formula	space group	case	functional	remark	result
HfZr2TiN4	Pmm2	-	DFT-PBEsol	-	density of states within about 0.2 eV of the Fermi level 0.275 states/eV per atom
Bi2 Sb1 Te3	P-3m1	(0001) biaxial strain, ε = -2.4%	r²SCAN+rVV10	doubtful	density of states within about 0.2 eV of the Fermi level 0.733 states/eV per atom
ordered Ta₀.₅Nb₀.₅C	R-3m	lattice fixed to that of TaMoC₂	WC	-	density of states within about 0.2 eV of the Fermi level 0.324 states/eV per atom; mean Fermi velocity 7.743 10⁵ m/s
Ge1 Mo1 Si1	I4mm	[001] axis strained uniaxially by +0.75%	DFT-PBE	-	density of states within about 0.2 eV of the Fermi level 0.135 states/eV per atom; mean Fermi velocity 4.150 10⁵ m/s; energy relative to the unstrained cell 0.919 meV/atom; uniaxial stress, positive in tension 2.418 GPa
Ag2 Pd1 Sn1	Pm	[001] axis strained uniaxially by -1%	DFT-PBE	-	density of states within about 0.2 eV of the Fermi level 0.386 states/eV per atom; energy relative to the unstrained cell 0.487 meV/atom; uniaxial stress, positive in tension -0.806 GPa
ordered Si₀.₅Sn₀.₅	P6₃/mmc	-	DFT-PBEsol	-	density of states within about 0.2 eV of the Fermi level 0.502 states/eV per atom
Al1 Nb1 Ru6	P4/mmm	(001) biaxial strain, ε = +3.6%	LAK	-	density of states within about 0.2 eV of the Fermi level 1.316 states/eV per atom
CsCl-type TiRu	-	at a pressure of 4.5 GPa	DFT-r2SCAN	-	density of states within about 0.2 eV of the Fermi level 0.237 states/eV per atom; mean Fermi velocity 6.840 10⁵ m/s; Drude plasma energy (mean over directions) 4.800 eV; resistivity times mean free path, ρλ (mean over directions) 16.20 10⁻¹⁶ Ω m²
Ce2 Fe1 Ru1 Si2	P-4m2	-	DFT-PBEsol	doubtful	density of states within about 0.2 eV of the Fermi level 1.494 states/eV per atom; spin polarisation near the Fermi level 39.13 %
α-Ta	-	-	LAK	-	density of states within about 0.2 eV of the Fermi level 1.246 states/eV per atom; mean Fermi velocity 5.859 10⁵ m/s
LaPd2Si	R-3m	-	DFT-PBEsol	-	density of states within about 0.2 eV of the Fermi level 0.518 states/eV per atom; mean Fermi velocity 5.720 10⁵ m/s
Gd1 Ge2 Ru2	I4/mmm	(001) biaxial strain, ε = +0.5%	DFT-PBEsol	-	density of states within about 0.2 eV of the Fermi level 0.566 states/eV per atom; spin polarisation near the Fermi level -7.73 %; largest spin moment on one atom 6.802 μB; energy relative to the unstrained cell 0.488 meV/atom; mean in-plane stress, positive in tension 1.093 GPa
Ti₂CGa MAX phase	-	-	DFT-PBE	-	density of states within about 0.2 eV of the Fermi level 0.342 states/eV per atom
Sr2PbSnO6	P4/mmm	-	DFT-PBE	doubtful	density of states within about 0.2 eV of the Fermi level 0.019 states/eV per atom
Ge	P6₃/mmc	-	optB88-vdW	-	density of states within about 0.2 eV of the Fermi level 0.448 states/eV per atom
As1 Ti1	P6₃/mmc	(0001) biaxial strain, ε = -2%	DFT (LDA)	-	density of states within about 0.2 eV of the Fermi level 0.443 states/eV per atom
Hf6O	P-31m	-	WC	-	density of states within about 0.2 eV of the Fermi level 0.513 states/eV per atom
Fe1 Ni6 Pt1	Pmm2	-	DFT-PBE	-	density of states within about 0.2 eV of the Fermi level 1.316 states/eV per atom; spin polarisation near the Fermi level -72.56 %; largest spin moment on one atom 2.932 μB
Cu1 O2 Sn1	P4mm	-	PBE+D3(BJ)	-	density of states within about 0.2 eV of the Fermi level 0.439 states/eV per atom; mean Fermi velocity 3.260 10⁵ m/s
Au1 Co1 La1 Nb1	Amm2	-	AM05	-	density of states within about 0.2 eV of the Fermi level 0.884 states/eV per atom; mean Fermi velocity 2.986 10⁵ m/s
Mo3 W4	Fmmm	+1% (001) biaxial strain, out-of-plane dimension fixed	DFT-PBEsol	-	density of states within about 0.2 eV of the Fermi level 0.536 states/eV per atom; energy relative to the unstrained cell 6.346 meV/atom; mean in-plane stress, positive in tension 6.681 GPa
CdPbAs2	P-4m2	-	SCAN	doubtful	density of states within about 0.2 eV of the Fermi level 0.136 states/eV per atom
Al2 Co1 Ni1	P4/mmm	-	optB86b-vdW	-	density of states within about 0.2 eV of the Fermi level 0.493 states/eV per atom; mean Fermi velocity 4.437 10⁵ m/s; spin polarisation near the Fermi level 12.95 %; largest spin moment on one atom 0.497 μB
S4 W1 Zr1	P2/m	-	optB88-vdW	-	density of states within about 0.2 eV of the Fermi level 0.594 states/eV per atom
ZrSi4CGe4	R3m	-	DFT-PBE	-	density of states within about 0.2 eV of the Fermi level 0.461 states/eV per atom
alpha-MoB₂	P6/mmm	+1.5% shear deformation between [0001] and [11-20]	DFT-PBEsol	-	density of states within about 0.2 eV of the Fermi level 0.483 states/eV per atom; mean Fermi velocity 6.516 10⁵ m/s; energy relative to the unstrained cell 0.944 meV/atom; shear stress 2.391 GPa
Re2CuGa	P4/mmm	on the lattice of Re2AgGa	optB88-vdW	-	density of states within about 0.2 eV of the Fermi level 0.689 states/eV per atom; mean Fermi velocity 3.879 10⁵ m/s
Cr1 Nb2 Si6	C222	-	WC	-	density of states within about 0.2 eV of the Fermi level 0.422 states/eV per atom
C2 Cd1 Ge1 Re6	P4/mmm	-	MS2	-	density of states within about 0.2 eV of the Fermi level 0.906 states/eV per atom
S1 Se3 W1 Zr1	P3m1	-	GFN1-xTB (tight binding)	doubtful: it relaxed to a cell whose proportions differ from the given one's by over 8%	density of states within about 0.2 eV of the Fermi level 0.260 states/eV per atom; shear modulus (Hill average) 21.75 GPa; Young's modulus (Hill average) 57.30 GPa; elastic constant C11 133.8 GPa; elastic constant C12 47.30 GPa; elastic constant C13 16.14 GPa
LaTaTe	P4/nmm	-	PW91	-	density of states within about 0.2 eV of the Fermi level 1.578 states/eV per atom
TaWS4	P-6m2	+1% biaxial strain in the (0001) plane	PBE+D3(BJ)	-	density of states within about 0.2 eV of the Fermi level 0.391 states/eV per atom; energy relative to the unstrained cell 2.921 meV/atom; mean in-plane stress, positive in tension 2.732 GPa